First-principles data

crystal  symmetry  functional  result
KNa$_{2}$LiBr$_{4}$  Cmcm, #63  r2SCAN+rVV10  atomic volume 27.3 A^3/atom
Sc$_{3}$Co$_{2}$Ru  P4/mmm, #123  r2SCAN  net magnetic moment μ 0.00 μ_B/atom
Bi3Mn4O12(NO3)  P312  r2SCAN+U+rVV10  conduction-band density-of-states effective mass 5.8 m_e; effective density of states at the conduction band edge at 300 K 3.5e+20 cm⁻³; spacing of the two lowest conduction bands in the spin channel of the CBM 0.00 eV; effective mass (holes) 1.2 m_e; hole DOS mass m$_{dh}$ 1.1 m_e; effective valence band density of states (300 K) 2.7e+19 cm⁻³
Fe2NiAl4  I4/mmm  r2SCAN  optical reflectivity R at 450 nm 49 %; optical reflectivity R at 550 nm 56 %; optical reflectivity R at 633 nm 62 %; optical reflectivity R at 650 nm 62 %
Cu$_{3}$NbTe$_{2}$S$_{2}$  Cmm2, #35  GW (G₀W₀@r2SCAN)  calculated bandgap energy 1.71 eV
Cu4Au3Ga2  C2/m  r2SCAN  ⟨V$_{Bader}$⟩(Cu) 11.9 Å³; ⟨V$_{Bader}$⟩(Au) 19.1 Å³; ⟨V$_{Bader}$⟩(Ga) 12.6 Å³
CaNb2Ir2  I4/mmm  r2SCAN  B$_{0}$ 157 GPa
RbCuAu$_{2}$S$_{2}$  C2/m, #12  HSE06  calculated bandgap energy 1.97 eV
SrCa$_{5}$Zn$_{6}$  Cmmm, #65  r2SCAN  ⟨V$_{Bader}$⟩(Sr) 20.8 Å³; ⟨V$_{Bader}$⟩(Ca) 15.7 Å³; ⟨V$_{Bader}$⟩(Zn) 33.9 Å³
Fr$_{3}$Mn$_{2}$Cl$_{8}$  C2/m, #12  r2SCAN  magnetic transition temperature (MFA) 75 K; asymptotic Curie temperature 75 K
Cs$_{2}$YbBrCl$_{3}$  I4mm, #107  r2SCAN+rVV10  basal-plane hole effective mass 35 m_e
Sr$_{2}$Ni$_{3}$Sn$_{5}$  Ibam, #72  r2SCAN  number of electrons in occupied 3d states per Ni atom 9.0; centre of gravity of the occupied Ni 3d states with respect to the Fermi energy -1.73 eV; number of electrons in occupied 5s states per Sn atom 1.5; centre of gravity of the occupied Sn 5s states with respect to the Fermi energy -7.48 eV; number of electrons in occupied 5p states per Sn atom 3.0; centre of gravity of the occupied Sn 5p states with respect to the Fermi energy -2.90 eV
MgAg$_{6}$Sb  P4/mmm, #123  r2SCAN  number of electrons in occupied 4d states per Ag atom 9.9; centre of gravity of the occupied Ag 4d states with respect to the Fermi energy -5.01 eV; number of electrons in occupied 5s states per Sb atom 1.8; centre of gravity of the occupied Sb 5s states with respect to the Fermi energy -9.44 eV; number of electrons in occupied 5p states per Sb atom 4.0; centre of gravity of the occupied Sb 5p states with respect to the Fermi energy -3.51 eV
NaGaF$_{4}$  Pbcn, #60  r2SCAN + spin-orbit coupling  VB spin splitting 0.00 meV; k-linear spin-splitting coefficient of the valence band 0.00 eV Å; conduction-band spin splitting 0.00 meV; SOC-induced spin-splitting parameter α (conduction band) 0.00 eV Å
Zr$_{6}$Bi$_{2}$Te  Amm2, #38  r2SCAN  shear modulus 40.7 GPa; E-modulus 109 GPa; transverse contraction ratio 0.33; crystal density 8.57 g/cm³; modulus of hydrostatic compression 108 GPa; elastic anisotropy index Aᵁ 0.74
Sc$_{3}$Br$_{7}$Cl  Cm, #8  r2SCAN+rVV10  orbital-resolved DOS at E$_{F}$ for Sc 3d (eV⁻¹ per Sc atom) 1.30; orbital-resolved DOS at E$_{F}$ for Br 4p (eV⁻¹ per Br atom) 0.038; orbital-resolved DOS at E$_{F}$ for Cl 3p (eV⁻¹ per Cl atom) 0.062